DFT results

- Ti2TaPt5 in Ibam: r2SCAN compression modulus 224 GPa
- Mg26HgSe27 in Fm-3m: r²SCANh magnetic moment 0.0 μB/atom
- Ta₁₂Al₃BC₈ in P6̄2m, no spin: r2SCAN V/N 13 Å3/atom
- Lu₂AuZn in Fm3̄m: r2SCAN V/N 21 Å3/atom
- Zr₂V₂C₃ in C2/m, Ni in an interstitial position: r2SCAN Ni binding energy (one added atom) -1.80 eV, change in cell volume induced by one extra nickel atom 10.9 Å³, change in total cell magnetisation on addition of one nickel atom 0.00 Bohr magnetons
- Zn5SeS4 in I-4: G0W0 with spin-orbit coupling calculated VBM–CBM gap 3.4 eV
- Ca16Ge15SiO48 in P-1, (010) surface: r2SCAN γ_surf 1.3 J m⁻²
- Na2Fe2Ge2N in C2/m, neutral N vacancy, N-rich: r2SCAN E_f 2.0 eV